Compound  Symmetry  Case  Functional  Remark  Result
glassy SnO2  -  reaction Sn-O + HCl → Sn-Cl + H-O of one molecule with one Sn-O bond, minimum over the sampled bonds of this type  r2SCAN on r2SCAN+rVV10 geometries  the same calculation in r2SCAN+rVV10 missed its lab check on reaction energies; a learned potential made the glass; the search is unsure in glasses with a metal; the attacked bond doesn't fully break  reaction energy relative to the gas-phase molecule and the pristine glass (negative = exothermic) -0.12 eV
amorphous In-Ga-Zn-O (In:Ga:Zn = 1:3:6)  -  Zn atom (bonded to 4 O at 1.89 to 2.03 Å), melt-quench model no. 7, without defects  r2SCAN with semicore states  such values missed their lab check; a learned potential made the glass  ⁶⁷Zn quadrupole coupling C_Q (eQV_zz/h) -19.0 MHz
*CH3CH2CH3 → *CH3CH2CH2 + *H on Ni2Al3(10-11) (Al-terminated)  -  -  r2SCAN+rVV10//rev-vdW-DF2  the same calculation in rev-vdW-DF2 missed its lab check  forward activation barrier from the adsorbed reactant 1.15 eV; transition-state energy relative to the gas-phase reactant 0.85 eV
bare monoclinic HfO2(-111)  -  O atom (bonded to H and O; donating an H bond to O) of intact adsorbed H2O2, coverage 0.76 per nm²  r2SCAN ΔSCF on r2SCAN+rVV10 geometries  its lab check passed, but had no case like this; at best metastable, as a reacted form is lower  O 1s CLS in the initial-state approximation, relative to the substrate peak 1.48 eV
beta-silicon nitride  -  (Hf_Si + Ge_Si) complex, total spin moment of 1 μB in the -1 charge state and 0 μB in the -2 charge state, with a metastable structure in the -2 charge state  hybrid DFT (HSE06)  one charge is never the lowest (negative U); such values missed their lab check  E(q = -1, Req of q = -2) − E(q = -1, Req of q = -1) 1.60 eV; Huang–Rhys factor S for relaxation in charge state -1 from the geometry of charge state -2 32; effective phonon energy at charge -1, -1/-2 configuration coordinate 46 meV; E(q = -2, Req of q = -1) − E(q = -2, Req of q = -2) 1.19 eV; Huang–Rhys factor S for relaxation in charge state -2 from the geometry of charge state -1 21; effective phonon energy at charge -2, -1/-2 configuration coordinate 50 meV
HCOOH(ad) on a Rh(111) slab preloaded with 1.9 acac ligands per nm²  -  1.57 nm² cell, acac: acetylacetonate  RPBE//rev-vdW-DF2  the same calculation in rev-vdW-DF2 missed its lab check on clean surfaces  surface binding energy of the adsorbate, Eb (negative if bound) 0.08 eV
ordered Hf0.5Zr0.5O2  Pc, #7  (Y_Zr + Sc_Hf) complex, polar orthorhombic phase, alternating Hf/Zr (001) layers, charge state -1, S = 1/2, approximately C1 symmetry  r2SCAN on HSE06 geometries  this charge is never the stable one  N↑ − N↓ summed over all Hf atoms -0.01 electrons; N↑ − N↓ summed over all O atoms 1.04 electrons; N↑ − N↓ summed over all Sc atoms -0.01 electrons; N↑ − N↓ summed over all Y atoms 0.00 electrons; N↑ − N↓ summed over all Zr atoms -0.01 electrons
amorphous gallium zinc oxide with an atomic Ga:Zn ratio of 1:2  -  O atom (bonded to 4 Zn; 2.13 Å from the defect) at an O vacancy with one H 3.9 Å away (charge -1; as H on metal; the missing O was bonded to 4 Zn; the metals nearest to the vacant site are Zn at 1.6 Å, Zn at 1.8 Å, Zn at 1.9 Å, Zn at 2.1 Å and Zn at 2.9 Å)  DFT (r2SCAN)  such values missed their lab check; a learned potential made the glass; it may ionize in a larger cell; metals trap two of the electrons, and in HSE06 such forms are almost never as stable as charge +1  nuclear quadrupole coupling constant C_Q of ¹⁷O 0.38 MHz; asymmetry ηQ of the quadrupole coupling tensor 0.45
Cu(100) clean surface  -  reaction WCl5 → WCl4* + Cl* (dissociative adsorption), cell cross-section 1.01 nm² parallel to the surface  r2SCAN+rVV10  not checked against measurements  E_ads of the unreacted molecule (negative = bound) -3.44 eV; energy of the product relative to the separated reactants -3.40 eV; energy change from the separated reactants to the product, at the best site located -3.84 eV
MgO  Fm-3m  Sc on Mg's site next to Ti on Mg's site, charge 0, spin 3/2, about C2v symmetry, nucleus: Ti with 6 O at 2.17 to 2.23 Å, part of the defect and with the most spin  r2SCAN on HSE06 geometries  -  spin density integrated over the atom's Voronoi cell 1.929 electrons
hydroxylated α-cristobalite SiO2(101) (single silanols, 4.9 OH/nm²)  -  band of the Hf-Cl stretch of Cl bonded to Hf (the higher in wavenumber of 2 such; one mode per cell) at the reacting site after the step Si-O-H* + HfCl4 → Si-O-HfCl3* + HCl (earlier: SiCl4 binds at O-H and loses Cl as HCl, then H2O replaces the grafted group's Cl with OH, releasing HCl (three times)), cell covering 1.6 square nanometres  DFT (PBEsol)  not checked against measurements; the product may have lower forms; less sure, as it couples to atoms that were held; rough, from few k-points  infrared intensity per cell, sum of the two in-plane polarizations 18 km/mol
H-terminated 4H-SiC(0001) (one H per top Si) with 1.0 H per nm² replaced by I  -  reaction H(surface) + HI(g) → I(surface) + H2(g), simulation cell with a 0.98 nm² cross-section parallel to the surface  r2SCAN+rVV10  this method missed its lab check on metals; on the hexagonally stacked one of this polytype's two terraces  mean ΔE_rxn from zero up to this coverage -0.84 eV